Simulation summary

Task: estimate the r2SCAN ΔSCF result for a H interstitial in IGZO (P2/m) (Ga and Zn ordered in rows, charge +1, atom: Ga with 4 O at 1.85 to 1.88 Å, 3.6 Å from the defect) (remark: such values missed their lab check, which had only other elements).
Answer: ΔE$_{B}$(Ga 2p) relative to the perfect crystal 0.60 eV, initial-state contribution to the Ga 2p core-level shift relative to the perfect crystal 0.61 eV and final-state term of the Ga 2p CLS (referenced to the defect-free bulk) -0.01 eV

Task: estimate the rev-vdW-DF2 result for the reaction Ru(PhEt)(chd)* → Ru(PhEt)* + chd* on Ru(0001) precovered with 7.5 NH per nm² (1.59 nm² cell, PhEt: ethylbenzene, chd: 1,3-cyclohexadiene) (remark: this method missed its lab check on clean surfaces' barriers; DFT didn't follow the whole path).
Answer: transition-state energy relative to the adsorbed reactant 2.16 eV and energy of the activated complex relative to the reactant in the gas phase 1.18 eV

Q: What does r2SCAN+rVV10 give for the band of the Si-H stretch of SiH bonded to two Cl and Ge (one mode per cell) at the reacting site after the step SiH2Cl2(g) → SiHCl2* + H* (at neighbouring atoms of two dimers in one row (bare Ge and bare Ge)) on bare silicon (001) surface with a 2×1 reconstruction (2.4 nm² per periodic cell) (remark: the product may have lower forms)?
A: The harm. freq. is 2230 cm⁻¹, the Morse estimate of the anharmonic vibrational wave number is 2150 cm⁻¹ and the harmonic freq. (deuterated, H → D) is 1605 cm⁻¹.

Q: What does DFT (r2SCAN) give for an O atom (bonded to 4 In and 1 Zn; to 3 In and 1 Zn without the defect; 2.90 Å from the defect) at an O vacancy holding one H (charge -1; as H on metal; the missing O was bonded to 3 In and 1 Zn; nearest metals Zn at 1.8 Å, In at 1.8 Å, In at 2.2 Å, Zn at 2.9 Å and In at 3.2 Å) in a-In-Zn-O (cation ratio In:Zn = 2:1) (remark: such values missed their lab check; a learned potential made the glass; it may ionize in a larger cell; metals trap two of the electrons, and in HSE06 such forms are almost never as stable as charge +1)?
A: The ¹⁷O NMR quadrupolar coupling parameter C_Q is -1.93 MHz and the quadrupolar asymmetry parameter η$_{Q}$ is 0.64.

Task: estimate the RPBE//rev-vdW-DF2 result for CH$_{3}$C-covered Si-terminated NiSi$_{2}$(111) (slab cell with a surface area of 1.15 nm²) (remark: not checked against measurements; lies above a mixture of thinner and denser layers in rev-vdW-DF2).
Answer: ΔE$_{f}$ per adsorbate at 1.7 nm^-2 vs. CH$_{4}$(g) and H$_{2}$(g), mean 3.08 eV and ΔE$_{f}$ per adsorbate at 2.6 nm^-2 vs. CH$_{4}$(g) and H$_{2}$(g), mean 3.05 eV

Q: What does HSE06-D3//r2SCAN+rVV10 give for atomic Cl adsorbed on amorphous SiO2 with 2.1 OSiMe3 and 2.1 OH per nm² (coverage 0.69 per nm²) (remark: not checked against measurements; distant slab atoms move, so it may depend on the cell's size; one small patch, and a learned potential made the glass; the surface is metastable, as it has a lower form; at best metastable, as a reacted form is lower in r2SCAN+rVV10)?
A: The ΔE$_{ads}$ (negative means binding) is -0.44 eV and the E$_{ads}$ (vs. ½ Cl$_{2}$) is 0.88 eV.

Q: What does binary-encounter-Bethe (BEB) theory on Hartree-Fock orbitals with an ωB97M-V threshold give for gaseous InMe3(OMe2) (name: (dimethyl ether)trimethylindium) (remark: not checked against measurements)?
A: The peak total electron-impact ionisation cross-section is 20.7 Å² and the incident electron energy at maximum ionization cross section is 76 eV.

Q: What does TASK on r2SCAN geometries give for the CTB on (111) in zinc telluride (F$\bar{4}$3m) (rotational twin, periodic images 36 Å apart) (remark: not checked against measurements; a shift away from the gap comes only from the repetition)?
A: The calculated band gap reduction is -0.002 eV, the ΔE$_{v}$ relative to the perfect crystal is 0.005 eV and the CBM shift relative to the perfect crystal is 0.006 eV.